Calculated properties

substitutional N at the O site in a-InGaZnO with In:Ga:Zn = 3:1:1, O site, d(O–In) = 2.10, 2.18, 2.23, 2.40 Å in the pristine structure by r2SCAN (remark: a learned potential made the glass; not checked against measurements, and a related check on crystals missed; the RPA puts such levels lower in energy; one site in one model) → charge-state transition level (+/-) under the CBM 0.91 eV
the aqueous cleavage of the Ti-N bond of Ti(OH)3-NHTi(OH)3 (a cluster model of the oxidised surface of a nitride of Ti) by HF2⁻ with NH4⁺, 3 further explicit waters, etchant at 1 mol/L, its parts already together, a path on which the metal first binds the new group by r2SCAN-D4/SMD//B3LYP-D4 (remark: this method missed its lab check; the change with temperature is unreliable; the metal has fewer neighbors than in many solids, so may react far more easily than its film; the metal may hold too few waters; ωB97M-V's barriers on metals are below measured ones; forms with a further bridge, which can be much lower, were left out) → per-bond log10 TST rate (rate in s⁻¹) for 1 M preassociated etchant at T = 80 °C 9.5
Al6Re (Cmcm), Re vacancy by PBEsol + dilute-defect thermodynamics (remark: the same calculation in r2SCAN missed its lab check on diffusion in compounds) → effective formation energy at 300 °C in the stoichiometric crystal 1.20 eV, effective defect formation energy E<sub>f</sub>,eff from the local Arrhenius slope of concentration at 300 °C, off-stoichiometric with 0.2 at.% excess Al 0.11 eV, effective defect formation energy E<sub>f</sub>,eff from the local Arrhenius slope of concentration at 300 °C, off-stoichiometric with 0.2 at.% excess Re 2.75 eV
*AlCl<sub>2</sub> → *AlCl + *Cl over Mo(321) by RPBE//rev-vdW-DF2 → forward barrier E<sub>a</sub>,fwd, referenced to the adsorbed reactant 0.09 eV
cleavage of the Si–C bond in Si(OH)<sub>2</sub>F-CH<sub>2</sub>SiH<sub>3</sub> (model cluster for SiC or SiCO) by aqueous F⁻, associative pathway, 3 additional explicit waters, etchant concentration 1 mol/L by B3LYP-D4/C-PCM (remark: this method missed its lab check) → Gibbs free energy increase at 25 °C between the two points that define the ωB97M-V barrier 165.7 kJ/mol
amorphous Si<sub>3</sub>N<sub>4</sub> surface with 4.3 NH<sub>2</sub> nm⁻² and 4.3 NH nm⁻², reaction SiH2I2 → SiH2I* + I*, slab cell with a surface area of 1.16 nm² by r2SCAN+rVV10 (remark: one patch of a glass that a learned potential made; the slab has a lower form) → Si-N distance at the transition state (a bond that the reaction forms, shorter of two) 2.37 Å, Si-N distance at the transition state (a bond that the reaction forms, longer of two) 2.88 Å, d<sub>TS</sub>(Si–I) of the bond cleaved in the reaction 2.56 angstrom, lower bound on the imaginary frequency along the reaction coordinate at the transition state 59 cm^-1
the reaction AlH(CH3)F* → Al(CH3)F* + H* on Al-terminated γ-TiAl(110) by RPBE//rev-vdW-DF2 (remark: this method puts whole depositions too far uphill) → ΔE<sub>rxn</sub> (species adsorbed separately) -0.48 eV
O vacancy in the interfacial region of orthorhombic Hf<sub>0.5</sub>Zr<sub>0.5</sub>O<sub>2</sub>(100) on amorphous SiO<sub>2</sub>, depth 0.7 Å into o-Hf<sub>0.5</sub>Zr<sub>0.5</sub>O<sub>2</sub> measured from interface 1, 1 Hf + 1 Zr coordination by HSE06 (remark: one site in one model) → net magnetic moment (spin only) in charge state +1 1 μB, shortest Zr–Hf separation across the vacancy, charge state +1 3.62 angstrom, highest Hirshfeld atomic spin density, on Zr, q = +1 0.45 μB
amorphous Al2O3 with 7.2 OH per nm², reaction O-H* + MoO2Br2 → O-MoO2Br* + HBr, 1.11 nm² cell, gas at 10 Pa by transition-state theory on HSE06-D3(BJ)//r2SCAN+rVV10 (remark: r2SCAN+rVV10 missed its lab check on sticking probabilities; includes a surface proton's move; one patch of a glass that a learned potential made; other bonds change too; the slab has a lower form) → activation energy for reaction out of the adsorbed state from the Arrhenius equation at 250 °C 0.64 eV, log10 of the rate constant from the adsorbed state in s⁻¹ at 250 °C 7.2
HfO<sub>2</sub> with the monoclinic P21/c structure and 6.25% cationic substitution by Ti, epitaxially strained to the (001) plane of the polar phase at -2% biaxial strain, in its own lowest-energy orientation, single Hf<sub>30</sub>Ti<sub>2</sub>O<sub>64</sub> SQS by r2SCAN+rVV10 → β 98.0 °, volume per cation 32.98 Å³, σ<sub>∥</sub> (mean in-plane stress, tensile positive) -9.7 GPa
the reaction Si2Cl6* → 2 SiCl3* on Ni/Si-terminated NiSi(111) by harmonic transition-state theory on rev-vdW-DF2 (remark: this method missed its lab check on barriers; only an estimate, as no saddle converged) → 200 °C forward rate constant, log10(k/s⁻¹) 4.9, 300 °C forward rate constant, log10(k/s⁻¹) 6.2, 400 °C forward rate constant, log10(k/s⁻¹) 7.1, log10 of the reverse rate constant in s⁻¹ at 300 °C, per site at unit coverages -9.3, log10 of the reactive sticking coefficient at 300 °C -6.5
Cu (Fm-3m), B-B pair (interstitial B), 108-site supercell by r2SCAN (remark: not checked against measurements; the lone B has another site of nearly the same energy; the interaction reaches far, so further shells and periodic images may matter) → E<sub>b</sub> of the most stable configuration found (E<sub>b</sub> > 0 for attraction) 0.363 eV